First-principles data

## Hg2SeTe (P-4m2), strained +1.8% in shear between [110] and [001]
PBE results
mean distance to the nearest neighbour: 2.770 Å
shortest distance from Te to its first shell of neighbours: 2.849 Å
longest distance from Te to its first shell of neighbours: 2.862 Å

## PbCuAs (P42/mmc)
SevenNet-0 (machine-learned potential) results
remark: without LO-TO splitting
top optical phonon: 279 cm-1

## ZnSnSbBi (R3m)
PBE results
volume: 28.3 Å³/atom

## Pb2RbCsI6 (P4/mmm)
PBEsol results
volume: 49.0 Å³/atom